DFT results

Q: What does HSE06 hybrid DFT give for AuIn4AlTe8 (space group P-42m, No. 111) (at the lattice parameters of AgIn4AlTe8)?
A: The computed minimum direct band gap is 1.042 eV.

When BeSe (F-43m) is measured, the smallest direct gap is 5.5 eV (zincblende, direct gap at zone centre).
Task: estimate the r²SCAN+D3(BJ) result for zinc-blende BeSe.
Answer: computed minimum direct band gap 5.153 eV

Q: What does B3PW91 give for Mg2SnO4 (space group Imma)?
A: The computed minimum direct band gap is 3.613 eV.

Q: What does WC give for Ca3As2 (space group P-3m1, No. 164)?
A: The computed minimum direct band gap is 1.492 eV.

Q: What does HSE06 hybrid DFT give for Zn2OS (space group Cm)?
A: The computed minimum direct band gap is 2.134 eV.

Task: estimate the optPBE-vdW result for Cs2Li4PSb (space group Pmm2, No. 25).
Answer: computed minimum direct band gap 0.664 eV

Task: estimate the HSE06 hybrid DFT result for K3TeH (space group Pm-3m, No. 221).
Answer: computed minimum direct band gap 3.960 eV

Q: What does DFT (PBEsol) give for BaMg2S3 (space group P-3m1, No. 164)?
A: The computed minimum direct band gap is 1.998 eV.

Task: estimate the TPSSh result for InBN2 (space group P-4m2, No. 115) (biaxially strained by -0.75% in the (110) plane).
Answer: computed minimum direct band gap 1.494 eV

Q: What does r2SCAN meta-GGA give for SeO3 (space group Pnna)?
A: The computed minimum direct band gap is 1.582 eV.

Task: estimate the DD-RSH-CAM result for AgAl3As2Te2 (space group P-4m2, No. 115) (biaxially strained by +1.6% in the (100) plane).
Answer: computed minimum direct band gap 1.654 eV

Experimentally, unstrained GaS (P63/mmc) has a smallest direct gap of 2.83 eV (single crystal, 298 K, peak position, possibly excitonic, reflection peak).
Task: estimate the HSE06+D3(BJ) result for beta-GaS (space group P63/mmc) (+0.75% uniaxial strain along [0001]).
Answer: computed minimum direct band gap 2.819 eV

Q: What does DFT (PBEsol) give for YInSTe (space group R3m, No. 160)?
A: The computed minimum direct band gap is 1.431 eV.

When CdIn2Te4 (I-4) is measured, the smallest direct gap is 1.25 eV.
Task: estimate the DD-r²SCANH result for defect chalcopyrite CdIn2Te4.
Answer: computed minimum direct band gap 1.845 eV

Q: What does HSE06 hybrid DFT give for BeZn2Te3 (space group P3m1, No. 156)?
A: The computed minimum direct band gap is 2.681 eV.

Q: What does HSE06 hybrid DFT give for KNaTiF6 (space group P312, No. 149) (biaxially strained by +1% in the (10-10) plane)?
A: The computed minimum direct band gap is 7.310 eV.

Q: What does PBEsol0 give for Rb2CaCdF6 (space group Fm-3m, No. 225)?
A: The computed minimum direct band gap is 8.216 eV.

Task: estimate the LC-ωPBE result for GaB3Sb2As2 (space group Cm, No. 8) (+2% strain applied along the [010] axis).
Answer: computed minimum direct band gap 5.574 eV

Q: What does HISS give for WMo2S5Se (space group P3m1, No. 156)?
A: The computed minimum direct band gap is 1.541 eV.

Q: What does GW (G0W0@r²SCAN) give for ZnGa4P4S (space group R3m, No. 160)?
A: The computed minimum direct band gap is 2.575 eV.

Task: estimate the HSE06 hybrid DFT result for Rb2Li2CaZnSe4 (space group C222, No. 21) (+2.25% [010]/[001] shear strain).
Answer: computed minimum direct band gap 3.311 eV

Task: estimate the WC result for ordered Sc0.5Al0.5N (space group P-4m2, No. 115) (under an applied pressure of 4 GPa).
Answer: computed minimum direct band gap 2.879 eV

Q: What does r2SCAN meta-GGA give for Ga2Al3P3As2 (space group R3m, No. 160) (biaxially strained by -1% in the (0001) plane)?
A: The computed minimum direct band gap is 1.917 eV.

Task: estimate the DFT (PBEsol) result for RhAsTe (space group P2_13, No. 198).
Answer: computed minimum direct band gap 0.847 eV

Task: estimate the r2SCAN meta-GGA result for zinc-blende Si0.5Ge0.5 (+2% biaxial strain parallel to (110), zero out-of-plane strain).
Answer: computed minimum direct band gap 1.560 eV

Q: What does HSEsol give for stannite-type Cu2HgSnTe4 (+2.25% [110]/[001] shear strain)?
A: The computed minimum direct band gap is 0.265 eV.

Q: What does DFT-LDA give for BeCN2 (space group I-42d)?
A: The computed minimum direct band gap is 4.366 eV.

Q: What does vdW-DF-cx give for Sr2OIBr (space group Ima2, No. 46) (biaxially strained by -0.75% in the (100) plane)?
A: The computed minimum direct band gap is 3.630 eV.

Task: estimate the mTASK result for Cu2ZnSiSe2Te2 (space group Fmm2, No. 42) (+2% strain applied along the [001] axis).
Answer: computed minimum direct band gap 1.002 eV

Task: estimate the HSEsol result for MgAg2SnSe4 (space group I-42m, No. 121) (biaxially strained by -0.5% in the (100) plane).
Answer: computed minimum direct band gap 0.973 eV, energy relative to the unstrained structure 0.167 meV/atom and direction-averaged in-plane stress σ_ip (positive for tension) -0.198 GPa

Q: What does r²SCAN+rVV10 give for cristobalite-type AlPO4 (space group I-4)?
A: The computed minimum direct band gap is 6.490 eV.

Q: What does HSE06 hybrid DFT give for AgInAt4 (space group I-4, No. 82) (biaxially strained by -1.6% in the (001) plane)?
A: The computed minimum direct band gap is 2.092 eV.